FeNi$_5$P (iron nickel phosphide) [P4/mmm] / r²SCAN / second-order elastic constant C$_{11}$ 301 GPa / second-order elastic constant C$_{12}$ 162 GPa / second-order elastic constant C$_{13}$ 158 GPa / second-order elastic constant C$_{33}$ 312 GPa / second-order elastic constant C$_{44}$ 115 GPa / second-order elastic constant C$_{66}$ 125 GPa
Mg$_2$Ga$_6$Sn intermetallic [Imm2] / r²SCAN / average Bader volume of Mg 6.7 Å^3 / average Bader volume of Ga 23.3 Å^3 / average Bader volume of Sn 26.6 Å^3
Gd$_3$Pt$_5$ intermetallic [P$\bar{6}$2m] / r²SCAN / E$_f$ -1.21 eV atom⁻¹
spinel LiCrGeO$_4$ [Imma] / r2SCAN+U / DOS effective mass m$_d$* of the conduction band 0.62 m_e / CB effective density of states at 300 K 1.2e+19 cm⁻³ / spacing of the two lowest conduction bands in the spin channel of the CBM 0.62 eV / m$_h$* 3.7 m_e / hole DOS effective mass 8.6 m_e / valence-band effective DOS at 300 K 6.3e+20 cm⁻³